According to DFT (LDA), LiPbBr₃ [Pm3̄m, No. 221] has a theoretical minimum direct band gap of 1.345 eV.

According to evGW0@PBEsol, Al₈N₂AsP₃Sb₂ [C2, No. 5] (lattice fixed to that of Ga₈N₂AsP₃Sb₂) has a theoretical minimum direct band gap of 1.575 eV and a median of the optical transition energies of 4.966 eV.